CrNi5Zn4 [P4/mmm], (110) surface, 7.3 Å film; r2SCAN meta-GGA; surface energy 2.03 J/m2
Hg2Cs2Br2ICl3 [Pm]; HSE06 hybrid DFT (remark: doubtful: it relaxed to a cell whose proportions differ from the given one's by over 8%); calculated band gap 3.45 eV